B-type gadolinium oxide, point defect As_O (site 3 of 5), on 1 of 18 sublattice sites
functional: r2SCAN meta-GGA
net spin magnetisation per cell: 85 μ_B
maximum spin magnetic moment on a single atom: 6.785 μ_B